Computed values

| compound | symmetry | case | method | remark | mean transverse strain [%] |
|---|---|---|---|---|---|
| Al$_4$Ti$_8$CN$_3$ | P$\bar{3}$m1 | uniaxially strained by -3% along [1$\bar{1}$00] | r2SCAN meta-GGA | - | 0.609 |
| Al$_4$Ga$_2$N$_3$As$_3$ | P3m1 | uniaxially strained by +1.6% along [1$\bar{1}$00] | DFT (PBEsol) | - | -0.461 |
| ZnAgTe$_2$ | I$\bar{4}$2d | uniaxially strained by +3% along [110] | r2SCAN meta-GGA | - | -1.198 |
| K2HgSiTe4 | I-42m | +0.75% uniaxial strain along [001] | HSE06 hybrid DFT | - | -0.125 |
| ε-In$_2$S$_3$ | - | uniaxially strained by +0.75% along [0001] | HSE06 hybrid DFT | - | -0.194 |
| MgZn5S3Te3 | P3m1 | +0.75% uniaxial strain along [11-20] | DFT (PBEsol) | - | -0.227 |
| Zn$_2$SrSb$_2$ | P$\bar{3}$m1 | uniaxially strained by -1.2% along [1$\bar{1}$00] | r2SCAN meta-GGA | - | 0.269 |
| Ta4SnC2Se | P-6m2 | +1.5% uniaxial strain along [1-100] | r2SCAN meta-GGA | - | -0.424 |
| rutile VO$_2$ | - | uniaxially strained by -0.75% along [110] | r2SCAN meta-GGA | - | 0.105 |
| TiW$_2$S$_2$Se$_4$ | P3m1 | uniaxially strained by -3.6% along [11$\bar{2}$0] | r²SCAN+D3(BJ) | - | 0.665 |
| Al$_5$Ga$_2$P$_7$ | R3m | uniaxially strained by -1% along [11$\bar{2}$0] | HSE06 hybrid DFT | - | 0.217 |
| NdNiAl₂ | Cmcm, orthorhombic | -1% uniaxial strain along [001] | DFT (PBEsol) | doubtful: the cells may be in different spin or electronic states, so their differences needn't come from the stated change | 0.447 |
| Sn$_2$Pt$_4$MgSr | R$\bar{3}$m | uniaxially strained by +1.5% along [0001] | r2SCAN meta-GGA | - | -0.267 |
| Ag$_4$Mg$_2$Sr | I4/mmm | uniaxially strained by +1% along [110] | r2SCAN meta-GGA | - | -0.302 |
| Pb$_2$AgCu$_3$Te$_6$ | P1 | uniaxially strained by +3% along [001] | r2SCAN meta-GGA | - | -1.049 |
| GeSi$_5$ | P$\bar{3}$m1 | uniaxially strained by -2% along [0001] | r2SCAN meta-GGA | - | 0.339 |